Task: estimate the rev-vdW-DF2 result for a bilayer of HfSSe (S-Hf-Se from the bottom) on ZrS2 in AbC AbC stacking (sites lettered from the bottom, anions in capitals, strained to a common lattice) (remark: not checked against measurements).
Answer: electrostatic potential of the top vacuum region relative to the bottom one 23.9 mV, interlayer shear phonon frequency with the layers treated as rigid 18.5 1/cm and ω_LBM (rigid layers) 36.5 1/cm

Q: What does HSE06-D3(BJ) on r2SCAN+rVV10 geometries give for a SnSSe (S-Sn-Se from the bottom) on HfSe₂ bilayer with the top layer displaced halfway from the AbC AbC toward the AbC BcA stacking (stacking order: bottom → top, anions: uppercase, in-plane lattices: strained to match) (remark: not checked against measurements)?
A: The electrostatic potential of the top vacuum region relative to the bottom one is 281.6 mV.

Q: What does HSE06-D3(BJ) on r2SCAN+rVV10 geometries give for SnSSe on ZrSe₂ with the S plane at the interface (S-Sn-Se upward), AbC BcA stacking (stacking order: bottom → top, anions: uppercase, in-plane lattices: strained to match) (remark: not checked against measurements)?
A: The electrostatic potential of the top vacuum region relative to the bottom one is 243.4 mV.

Task: estimate the optB86b-vdW result for P-AlSe/PtSe₂ with GaSe-type AlSe above PtSe₂, AbC BccB stacking (stacking order: bottom → top, anions: uppercase, in-plane lattices: strained to match) (remark: not checked against measurements).
Answer: electrostatic potential of the top vacuum region relative to the bottom one 164.4 mV, interlayer shear phonon frequency with the layers treated as rigid 13.7 1/cm and ω_LBM (rigid layers) 28.3 1/cm

Task: estimate the rev-vdW-DF2 result for boron phosphide stacked AbA Ac on WSSe whose Se, W and S planes run from the bottom up (stacking order: bottom → top, anions: uppercase, in-plane lattices: strained to match) (remark: not checked against measurements).
Answer: electrostatic potential of the top vacuum region relative to the bottom one -609.3 mV

Task: estimate the HSE06-D3(BJ) on r2SCAN+rVV10 geometries result for a bilayer of GaSe-type GaInS2 (S-In-Ga-S from the bottom) on SnSe2 in AbC CaaC stacking (stacking order: bottom → top, anions: uppercase, in-plane lattices: strained to match) (remark: not checked against measurements).
Answer: electrostatic potential of the top vacuum region relative to the bottom one 365.3 mV

Q: What does rev-vdW-DF2 give for a bilayer of GaSe-type GaInSe2 (Se-In-Ga-Se from the bottom) on SnSe2 in AbC AccA stacking (stacking order: bottom → top, anions: uppercase, in-plane lattices: strained to match) (remark: not checked against measurements)?
A: The electrostatic potential of the top vacuum region relative to the bottom one is 323.3 mV, the interlayer shear phonon frequency with the layers treated as rigid is 14.5 1/cm and the ω_LBM (rigid layers) is 25.7 1/cm.